{"compound": "Pr0.7Ba0.3O0.82N0.35 on a GaN substrate", "method": "r²SCAN with hybrid band edges", "remark": "a learned potential made the glass; this method failed a lab check: barrier for electrons; 4f levels left out", "electron barrier [eV]": 0.162}
{"compound": "NiAs(10-10)/triclinic HfZrO4(001) [baddeleyite (001)] interface", "method": "r²SCAN+rVV10 with HSE06 band edges", "remark": "this method failed a lab check: a barrier's change between two metals on one substrate", "electron barrier [eV]": 1.78, "hole barrier [eV]": 3.59}
{"compound": "Fm-3m Rh(100) on I4/mmm Sr3Ti2O7(001)", "method": "r²SCAN+rVV10 with HSE06 band edges", "remark": "this method failed a lab check: a barrier's change between two metals on one substrate", "electron barrier [eV]": 0.66, "hole barrier [eV]": 2.79}
{"compound": "Pnma Pd3B(001) on F-43m GaP(110)", "method": "r²SCAN+rVV10 with HSE06 band edges", "remark": "this method failed a lab check: a barrier's change between two metals on one substrate", "electron barrier [eV]": 1.44, "hole barrier [eV]": 0.77}
{"compound": "RuB2/AlGaAs2(001) interface", "method": "r²SCAN with HSE06 band edges", "remark": "this method failed its lab check", "electron barrier [eV]": 0.95, "hole barrier [eV]": 0.79}
{"compound": "ZrSi2(001)/TiO2(100) [P42/mnm] interface", "method": "r²SCAN+rVV10 with HSE06 band edges", "remark": "this method failed a lab check: a barrier's change between two metals on one substrate", "electron barrier [eV]": 0.47, "hole barrier [eV]": 2.91}
{"compound": "Ti5Si3/SiGe(100) interface", "method": "r²SCAN with HSE06 band edges", "electron barrier [eV]": 0.58, "hole barrier [eV]": 0.45}
{"compound": "Ag3Sn(001)/Sm2O2S(01-11) interface", "method": "r²SCAN+rVV10 with HSE06 band edges", "remark": "this method failed a lab check: a barrier's change between two metals on one substrate; 4f levels left out", "electron barrier [eV]": 1.49, "hole barrier [eV]": 2.45}
{"compound": "V3B2(201)/YScO3(001) interface", "method": "r²SCAN+rVV10 with HSE06 band edges", "remark": "this method failed a lab check: a barrier's change between two metals on one substrate", "electron barrier [eV]": 2.25, "hole barrier [eV]": 4.05}
{"compound": "InBi(102)/Ba2MgWO6(111) interface", "method": "r²SCAN+rVV10 with HSE06 band edges", "remark": "this method failed a lab check: a barrier's change between two metals on one substrate", "electron barrier [eV]": 1.66, "hole barrier [eV]": 2.63}
{"compound": "ZrRh3(100)/Sc2Si2O7(110) interface", "method": "r²SCAN+rVV10 with HSE06 band edges", "remark": "this method failed a lab check: a barrier's change between two metals on one substrate", "electron barrier [eV]": 1.63, "hole barrier [eV]": 4.76}
{"compound": "interfacial carbon impurity on silicon lattice sites, Ti5Si3(10-11) on Si(001)", "system": "1.69 × 10¹⁴ atoms per square centimeter", "method": "r2SCAN", "remark": "another sort of site lies lower; a lone dopant may differ; an idealized interface; this method failed its lab check", "electron barrier [eV]": 0.11, "hole barrier [eV]": 0.67}
{"compound": "Zn(0001)/SrUO4(01-12) interface", "method": "r²SCAN+rVV10 with HSE06 band edges", "remark": "this method failed a lab check: a barrier's change between two metals on one substrate", "electron barrier [eV]": 0.54, "hole barrier [eV]": 2.83}
{"compound": "MnBi(10-10)/TiPtSn(110) interface", "method": "r²SCAN+rVV10 with HSE06 band edges", "remark": "this method failed a lab check: a barrier's change between two metals on one substrate", "electron barrier [eV]": 0.78, "hole barrier [eV]": 0.43}
{"compound": "LaPt2/GaAs(100) interface", "method": "r²SCAN with HSE06 band edges", "remark": "this method failed its lab check", "electron barrier [eV]": 0.53, "hole barrier [eV]": 0.69}
{"compound": "TiAl3/SiGe(100) interface", "method": "r²SCAN with HSE06 band edges", "remark": "this method failed its lab check", "electron barrier [eV]": 0.52, "hole barrier [eV]": 0.51}
{"compound": "Cmcm ZrSi2(010) on P4/mmm Ca3BN3(110)", "method": "r²SCAN+rVV10 with HSE06 band edges", "remark": "this method failed a lab check: a barrier's change between two metals on one substrate", "electron barrier [eV]": -0.03, "hole barrier [eV]": 1.32}
{"compound": "TaC(100)/cubic LaAlO3(110) interface", "method": "r²SCAN+rVV10 with HSE06 band edges", "remark": "this method failed a lab check: a barrier's change between two metals on one substrate", "electron barrier [eV]": 0.80, "hole barrier [eV]": 4.07}
{"compound": "NbNi3/diamond(100) interface", "method": "r²SCAN with HSE06 band edges", "remark": "this method failed its lab check", "electron barrier [eV]": 4.17, "hole barrier [eV]": 1.12}
{"compound": "Mg2Y2O5 on a Ge substrate", "method": "r²SCAN with hybrid band edges", "remark": "a learned potential made the glass; this method failed its lab check", "electron barrier [eV]": 2.555, "hole barrier [eV]": 2.498}
{"compound": "1L MoSSe (S side down) on a HfN(100) electrode", "method": "r²SCAN+rVV10 with HSE06 band edges", "remark": "this method failed a lab check: a barrier's change between two contacts, against spectra", "electron barrier [eV]": 0.371, "hole barrier [eV]": 1.576}
{"compound": "LaB6 on N-terminated diamond(001)", "method": "r²SCAN with HSE06 band edges", "remark": "this method failed its lab check", "electron barrier [eV]": 3.22, "hole barrier [eV]": 2.07}
{"compound": "Cmcm ZrSi(010) on Pm-3m SrTiO3(100)", "method": "r²SCAN+rVV10 with HSE06 band edges", "remark": "this method failed a lab check: a barrier's change between two metals on one substrate", "electron barrier [eV]": 0.33, "hole barrier [eV]": 3.01}
{"compound": "V3Ir/Ge(100) interface", "method": "r²SCAN with HSE06 band edges", "remark": "this method failed its lab check", "electron barrier [eV]": 0.65, "hole barrier [eV]": 0.00}
{"compound": "TiPdGe/GaN(0001) interface", "method": "r²SCAN with HSE06 band edges", "remark": "this method failed its lab check", "electron barrier [eV]": 1.15, "hole barrier [eV]": 2.00}
{"compound": "P4/mmm TiAl(001) on Pnna GeAsSe(001)", "method": "r²SCAN+rVV10 with HSE06 band edges", "remark": "this method failed a lab check: a barrier's change between two metals on one substrate", "electron barrier [eV]": 1.12, "hole barrier [eV]": 1.16}
{"compound": "TiB(001)/ThNiSn(110) interface", "method": "r²SCAN+rVV10 with HSE06 band edges", "remark": "this method failed a lab check: a barrier's change between two metals on one substrate", "electron barrier [eV]": -0.05, "hole barrier [eV]": 0.28}
{"compound": "PdSn/O-terminated diamond(110) interface", "method": "r²SCAN with HSE06 band edges", "remark": "this method failed its lab check", "electron barrier [eV]": 3.50, "hole barrier [eV]": 1.80}
{"compound": "Sc3RuC4/Ge(111) interface", "method": "r²SCAN with HSE06 band edges", "remark": "this method failed its lab check", "electron barrier [eV]": 0.54, "hole barrier [eV]": 0.11}
{"compound": "V3Sb(111)/Ge(111) interface", "method": "r²SCAN+rVV10 with HSE06 band edges", "remark": "this method failed a lab check: a barrier's change between two metals on one substrate", "electron barrier [eV]": 0.81, "hole barrier [eV]": -0.14}
{"compound": "Fe2B(101)/Cu3PSe4(110) interface", "method": "r²SCAN+rVV10 with HSE06 band edges", "remark": "this method failed a lab check: a barrier's change between two metals on one substrate", "electron barrier [eV]": 0.62, "hole barrier [eV]": 0.45}
{"compound": "Pd2Ga/ZnO(000-1) interface", "method": "r²SCAN with HSE06 band edges", "remark": "this method failed its lab check", "electron barrier [eV]": 0.42, "hole barrier [eV]": 2.08}